Calculated properties

crystal & functional & Mo-C bond length in the transition state (breaking bond) [Å] & magnitude of the TS imaginary frequency with the slab atoms held fixed [cm⁻¹] & transition-state net Bader charge of the adsorbate [e] & zero-point vibrational energy correction to the forward reaction barrier [eV] \\
\hline
the reaction Mo(CO)4* → Mo(CO)3* + CO* on Mo(321) & rev-vdW-DF2 & 2.82 & 70 & -3.65 & -0.03 \\